{"compound": "vacancy-ordered double perovskite Rb2SnCl6", "system": "(111)-oriented surface, film 5.8 angstroms in thickness", "method": "PET-OMAD-S (machine-learned potential)", "surface energy [J/m2]": 0.05}
{"compound": "alpha-quartz SiO2", "space_group": "P3221", "system": "(0001) surface, 18.4 Å film", "method": "DFT-PBE", "electron affinity [eV]": 4.71, "experiment": "SiO2 (amorphous): electron affinity = 0.9 eV (300 K, approximate)"}
{"compound": "WMoS2Se2", "space_group": "No. 8", "system": "two-dimensional crystal, 1 layer thick", "method": "optB88-vdW", "electron affinity [eV]": 4.14}
{"compound": "TiSnSe2Te2", "space_group": "No. 6", "system": "two-dimensional crystal, 1 layer thick", "method": "rev-vdW-DF2", "energy of formation [eV/atom]": -0.45}
{"compound": "Mg2SnZn3S3Se3", "space_group": "No. 157", "system": "(10-10)-oriented surface, film 12.1 angstroms in thickness", "method": "DFT-PBE", "electron affinity [eV]": 3.48}
{"compound": "Al3Ga3As4Sb2", "space_group": "Cm", "method": "PET-OMat-S+D3(BJ) (machine-learned potential)", "bulk modulus [GPa]": 63}
{"compound": "matlockite-type BiOI", "system": "titanium replacing bismuth, site fraction 1/8", "method": "PBE+D3(BJ)", "net spin moment of the cell [μB]": 0.995, "largest spin moment on one atom [μB]": 0.773}
{"compound": "MoSeTe", "space_group": "No. 160", "system": "two-dimensional crystal, 5 layers thick", "method": "DFT (LDA)", "theoretical band gap [eV]": 0.00}
{"compound": "La3YO6", "space_group": "No. 156", "system": "neutral lanthanum vacancy (site 1 of 3), 30-atom cell, μi = μi(pure element)", "method": "SevenNet-l3i5 (machine-learned potential)", "defect formation energy [eV]": 12.10}
{"compound": "cubic TaC", "method": "DFT-PBEsol", "density of states within about 0.2 eV of the Fermi level [states/eV per atom]": 0.308, "mean Fermi velocity [10⁵ m/s]": 9.623}
{"compound": "Ga2Al2SiO8", "space_group": "No. 8", "system": "nitrogen replacing oxygen (next to 2 Al and 1 Si), with 12.5% nitrogen", "method": "DFT-r2SCAN", "theoretical widest gap near the Fermi level [eV]": 1.361, "theoretical gap between filled and empty levels [eV]": 1.145}
{"compound": "In2GaAsSb2", "space_group": "No. 156", "method": "DFT-PBE", "theoretical gap between filled and empty levels [eV]": 0.000}
{"compound": "Ga3N2As", "space_group": "No. 44", "method": "DFT (LDA)", "theoretical band gap [eV]": 0.00}
{"compound": "GaAl4As3Sb2", "space_group": "No. 8", "system": "tin replacing aluminum (site 4 of 4), site fraction 1/12", "method": "DFT-PBE", "remark": "doubtful", "net spin moment of the cell [μB]": 0.094, "largest spin moment on one atom [μB]": 0.013}
{"compound": "SbSeI", "space_group": "Pnma", "system": "Pb substituting for Sb, 12.5% Pb", "method": "PBE+D3(BJ)", "lattice constant a [Å]": 8.661, "lattice constant b [Å]": 4.097, "lattice constant c [Å]": 10.47, "mean distance from the doped site to its 5 nearest neighbours [Å]": 3.094, "change in volume per atom [%]": 0.692}
{"compound": "Ni2SbTe2", "space_group": "No. 194", "system": "two-dimensional crystal, 1 layer thick", "method": "rev-vdW-DF2", "mean distance to the nearest neighbour [Å]": 2.576, "height between the outermost atoms [Å]": 5.198, "lattice constant a [Å]": 3.865}
{"compound": "CsRbO2", "space_group": "No. 44", "method": "DFT-PBE", "remark": "doubtful: it includes the strain energy of another functional's geometry", "energy of formation [eV/atom]": -1.00}
{"compound": "Ir2PtPdSi4", "space_group": "Pm", "system": "In substituting for Si (site 4 of 4), 6.25% In", "method": "DFT-PBE", "density of states within about 0.4 eV of the Fermi level [states/eV per atom]": 0.176}
{"compound": "Ni2GeSi", "space_group": "No. 31", "system": "(010)-oriented surface, film 10.7 angstroms in thickness", "method": "DFT-PBE", "surface energy [J/m2]": 1.64}
{"compound": "rock-salt ZrN", "space_group": "Fm-3m", "system": "(001) surface, 6.9 Å film", "method": "RPBE", "surface energy [J/m2]": 1.30}
{"compound": "Sn2SiGe", "space_group": "Imm2", "method": "DFT-PBE", "volume [Å³/atom]": 28.8}
{"compound": "AlHfN2F", "space_group": "No. 187", "method": "DFT-PBE", "volume [Å³/atom]": 11.8}
{"compound": "BeZn2F6", "space_group": "No. 21", "method": "DFT-r2SCAN", "energy of formation [eV/atom]": -2.76}
{"compound": "AgCoO2", "space_group": "R-3m", "system": "neutral O vacancy, 28-atom cell, from the pure elements", "method": "DFT-r2SCAN", "remark": "doubtful: it includes the strain energy of another functional's geometry", "defect formation energy [eV]": 3.62}